First-principles data

| crystal | case | functional | remark | thermochemical threshold energy at 0 K [eV] |
|---|---|---|---|---|
| the gas-phase dissociative ionization e⁻ + SiMeI3 → SiI3⁺ + CH3 + 2 e⁻ | - | ωB97M-V//ωB97X-D3(BJ) | not checked against measurements | 10.92 |
| electron attachment to an isolated CHF₂CH₂ molecule with dissociation into neutral CHF₂ and the CH₂⁻ anion | parent molecule: 2,2-difluoroethyl radical | PBE0-D3(BJ)//ωB97X-D3(BJ) | not checked against measurements | 3.76 |
| gas-phase ion-pair dissociation e⁻ + MoO₂Cl → MoOCl⁺ + O⁻ + e⁻ | - | ωB97M-V//ωB97X-D3(BJ) | not checked against measurements; unsure, as CCSD(T) disagrees | 12.84 |
| gas-phase ion-pair formation e⁻ + SnCl2(OiPr) → SnCl(OiPr)⁺ + Cl⁻ + e⁻ | - | B2GP-PLYP-D3(BJ)//ωB97X-D3(BJ) | not checked against measurements | 7.39 |